First-principles data

harmonic transition-state theory on r2SCAN+rVV10//rev-vdW-DF2 run on reaction Ni(acac)2* → Ni(CH3C(O)CC(CH3)O)(acac)* + H* on Al/Ni-terminated NiAl(110) precovered with 1.2 acac per nm², 1.64 nm² cell, acac: acetylacetonate (remark: the same calculation in rev-vdW-DF2 missed its lab check on clean surfaces' barriers; the barrier may be far too high, as the path may not begin at the reactant's lowest pose; may be too fast, as any rise to the separated fragments isn't counted) finished: log10 of the rate constant of the forward reaction in s⁻¹ at 200 °C = -8.3, log10 of the rate constant of the forward reaction in s⁻¹ at 300 °C = -4.7, log10 of the rate constant of the forward reaction in s⁻¹ at 400 °C = -2.1
harmonic transition-state theory on rev-vdW-DF2 run on Ta(CH3)* → Ta(CH2)* + H* on the N-terminated ε-TaN(10-11) surface (remark: this method missed its lab check on barriers) finished: log10 of the rate constant of the forward reaction in s⁻¹ at 200 °C = 8.2, log10 of the rate constant of the forward reaction in s⁻¹ at 300 °C = 8.7, log10 of the rate constant of the forward reaction in s⁻¹ at 400 °C = 9.1, log10(k_rev/s⁻¹) at 300 °C, per site at unit coverages = 4.4